{"compound": "asymmetric Σ51 (1 -4 0)/(-10 -2 7) grain boundary (48.9°) in bcc Mo with an interstitial C atom", "system": "site no. 77 of 123 in order of increasing energy from a machine-learning potential, 0.81 solutes per nm²", "method": "DFT-PBEsol", "remark": "not checked against measurements", "segregation energy from its most stable site in bulk Mo (negative if bound) [eV]": -0.71}